## clean (110) facet of Mo, H2O adsorbed on a full inhibitor layer of butanal (bound by butanal → C4H7O* + ½ H2; 5.9 per nm²), A = 1.54 nm², P = 10 Pa
transition-state theory on r²SCAN+rVV10 results
remark: this method missed its lab check on layers' densities and losses; the reference surface relaxed to a lower form
log10 θ_mol,eq (fractional, non-reactive) at 250 °C: -9.2

## bare Pt(111), tetrakis(dimethylamido)hafnium adsorbed on a full inhibitor layer of butanethiol (bound by BuSH → C4H9S* + ½ H2; 5.4 per nm²), less one molecule per cell,, 1.67 nm² cell
transition-state theory on r²SCAN+rVV10 results
remark: not checked against measurements; with estimated vibrations
Arrhenius activation energy for molecular desorption (250 °C): 0.64 eV
log10 of the frequency factor for molecular desorption in s⁻¹ at 250 °C: 19.1
log10 of the rate constant for non-dissociative desorption in s⁻¹ at 150 °C: 11.4
log10 of the rate constant for non-dissociative desorption in s⁻¹ at 250 °C: 12.9

## thermal ALD of Ru on Ru(0001) from RuO4, then NH3, then H2, doses: 10 Pa for 2 s then 100 Pa for 10 s then 100 Pa for 10 s, with 5 s purges
a mean-field microkinetic model on rev-vdW-DF2 (worse than guessing on published processes) results
remark: this model missed its lab check; self-limited growth
net Ru deposition per ALD cycle at 200 °C: 2.1 atoms/nm²
net Ru deposition per ALD cycle at 300 °C: 2.6 atoms/nm²
net Ru deposition per ALD cycle at 400 °C: 2.9 atoms/nm²

## a-InGaZnO₄ at a low density of 5.53 g/cm³, Ga atom (bonded to 4 O; 3.81 Å from the defect) at an O vacancy (charge 0; the missing O was bonded to 1 In, 1 Ga and 1 Zn; nearest metals Zn at 1.4 Å, Ga at 1.7 Å, In at 1.9 Å, Zn at 2.8 Å and Zn at 3.4 Å)
r2SCAN results
remark: such values missed their lab check; a learned potential made the glass
⁷¹Ga C_Q: 19.3 MHz
ηQ: 0.50

## Al₀.₇₅Sc₀.₂₅N (wurtzite), Ca content 4.17% and Hf content 4.17% of cation sites, fully relaxed, single Al₃₂Sc₁₂Hf₂Ca₂N₄₈ SQS
r²SCAN+rVV10 results
effective coordination number of aluminum: 4.0
mean interatomic distance from Al to its bonded neighbors: 1.907 Å
effective coordination number of hafnium: 4.1
mean interatomic distance from Hf to its bonded neighbors: 2.045 Å
effective coordination number of scandium: 4.0
mean interatomic distance from Sc to its bonded neighbors: 2.082 Å

## splitting of surface-bound Al(N(CH₃)₂)F into adsorbed Al(N(CH₃)₂) and one fluorine adatom on an Al₃Ti(110) slab terminated by aluminum
r²SCAN+rVV10//rev-vdW-DF2 results
remark: the same calculation in rev-vdW-DF2 missed its lab check
activation energy (Ea) relative to the adsorbed reactant state: 1.14 eV

## gaseous SnHCl⁺, doublet, rearranged, cation of: chlorohydridotin
ωB97X-D3(BJ) results
zero point energy (ZPE): 0.221 eV

## NiCl₂(101̄4) with one added NiCl₂ unit, reaction Ni(PMe3)* + 2 Cl* → NiCl2(PMe3)(g) at the added Ni atom (originally bonded to 4 Cl), 1.44 nm^2 surface supercell
HSE06-D3(BJ)//r²SCAN+rVV10 results
remark: not checked against measurements; a structure isn't fully relaxed; another spin state is close in energy
etch product desorption energy: 2.25 eV